CsK2La3S6 (C2/m) by PBEsol -> transverse speed of sound in a polycrystal 2.405 km/s, elastic Debye temperature 257.6 K
rutile stannic oxide (P42/mnm), starting from the rutile prototype by MS2 -> calculated band gap 1.38 eV; vs measured: band gap 3.5 eV (rutile)
antiperovskite Lu3InN (Pm-3m) by PET-OMAD-S (machine-learned potential) -> shear modulus (Hill average) 64.65 GPa, Young's modulus (Hill average) 158.6 GPa, elastic constant C11 187.5 GPa, elastic constant C12 51.08 GPa, elastic constant C44 62.36 GPa, Poisson's ratio (Hill average) 0.226
half-Heusler hafnium nickel stannide (F-43m), at 12 GPa by PBEsol -> lattice constant a 5.890 Å, density 11.57 g/cm³, mean distance to the nearest neighbour 2.550 Å, shortest distance from Hf to its first shell of neighbours 2.550 Å, longest distance from Hf to its first shell of neighbours 2.550 Å, change in volume -6.999 %; vs measured: HfNiSn (AgAsMg type, F-43m) at ambient pressure: a = 6.083 Å (powder), density 10.5 g/cm³ (powder, X-ray density)
ordered Si0.5Ge0.5 (P-3m1), +2% (0001) biaxial strain by PBEsol -> shear modulus (Hill average) 50.74 GPa, Young's modulus (Hill average) 122.4 GPa, elastic constant C11 140.9 GPa, elastic constant C12 36.57 GPa, elastic constant C13 24.73 GPa, elastic constant C33 172.9 GPa
indium(III) phosphide (InP), uniaxial strain ∥ [111]: +1% by LDA -> energy relative to the unstrained cell 0.870 meV/atom, uniaxial stress, positive in tension 1.118 GPa
B2 IrAl (Pm-3m) by r2SCAN (remark: without LO-TO splitting) -> top optical phonon 295 cm-1
ordered Mg0.5Zn0.5Se (P3m1) by PBEsol -> elastic constant C13 37.25 GPa, elastic constant C33 96.53 GPa, elastic constant C44 15.25 GPa, Poisson's ratio (Hill average) 0.346, longitudinal speed of sound in a polycrystal 4.354 km/s, transverse speed of sound in a polycrystal 2.114 km/s
ordered Ta0.5Nb0.5W (Pmmm) by PBEsol -> volume 16.5 Å³/atom
2H-SnS2 (P-3m1), +1.5% biaxial strain in the (0001) plane, other dimensions held by MACE-MPA-0+D3(BJ) (machine-learned potential) -> energy relative to the unstrained cell 5.664 meV/atom, mean in-plane stress, positive in tension 2.606 GPa
ordered ZnSe0.25Te0.75 (P-4m2) by PET-OMAD-S (machine-learned potential) -> volume 26.5 Å³/atom
BAl2AsSb2 (I-4m2) by PET-OMAD-S+D3(BJ) (machine-learned potential) -> shear modulus (Hill average) 35.75 GPa, Young's modulus (Hill average) 92.01 GPa, elastic constant C11 118.9 GPa, elastic constant C12 33.46 GPa, elastic constant C13 57.02 GPa, elastic constant C33 117.3 GPa
TaSiC2 (P-4m2) by r2SCAN -> lowest optical phonon at the zone centre (negative if imaginary) 200.2 cm⁻¹
hexagonal rhenium diboride, at 4 GPa by r2SCAN -> calculated band gap 0.00 eV
Mg4PbSi (P4/mmm) by PBEsol -> density 3.892 g/cm³, mean distance to the nearest neighbour 2.812 Å, mean distance from Pb to its 8 nearest neighbours 2.898 Å, mean distance from Si to its 8 nearest neighbours 2.795 Å
CuAu-type In0.5Ga0.5P, +2% (001) biaxial strain by LDA -> hole mass (harmonic mean over directions) 0.161 m_e, energy relative to the unstrained cell 6.223 meV/atom, mean in-plane stress, positive in tension 2.174 GPa
wurtzite ZnTe (P63mc), at 3 GPa by PBEsol -> change in volume -5.156 %
WGeTa (I4mm) by PBEsol -> elastic constant C13 163.0 GPa, elastic constant C33 400.5 GPa, elastic constant C44 59.93 GPa, Drude plasma energy (mean over directions) 5.978 eV, Drude plasma energy (in the basal plane) 5.241 eV, Drude plasma energy (along c) 7.231 eV
CaAl2Ge2 (P-3m1) by r2SCAN -> calculated band gap 0.00 eV
WNbMo2 (P2/m) by PBEsol -> density 12.25 g/cm³, mean distance to the nearest neighbour 2.733 Å, lattice constant a 2.742 Å, lattice constant b 4.462 Å, lattice constant c 5.269 Å, β of the conventional cell 99.68 °
ScGaAlN3 (P3m1) by LDA -> volume 9.4 Å³/atom
NiOsAl2 (P4/mmm) by PET-OMAD-S (machine-learned potential) -> volume 12.6 Å³/atom
TiNi2Sn (Fm-3m) by PBEsol -> bulk modulus 174 GPa
YScGaN3 (P3m1), -0.75% (0001) biaxial strain by PBEsol -> longitudinal speed of sound in a polycrystal 7.378 km/s, transverse speed of sound in a polycrystal 3.860 km/s, elastic Debye temperature 570.3 K